We ran r2SCAN on monoclinic Cr3Fe2O12 [P21/c, no. 14] (constrained to the Fe2Se3O12 lattice) and found that its magnetic moment per atom is 0.6 μB per atom.